Simulation summary

Task: estimate the r²SCAN+rVV10 result for triclinic C6H3N2SBr (P-1).
Answer: mean Bader charge (C) 0.17 e, mean Bader charge (H) 0.09 e, mean Bader charge (N) -1.34 e, mean Bader charge (S) 1.49 e and mean Bader charge (Br) -0.06 e

Q: What does DFT-r2SCAN give for Pd7Cu4In (P-1)?
A: The field gradient Vzz (In) is 4.68 ×10²¹ V/m², the field gradient's asymmetry (In) is 0.44, the quadrupole coupling size (In) is 87.5 MHz and the highest NQR line (In) is 14.3 MHz.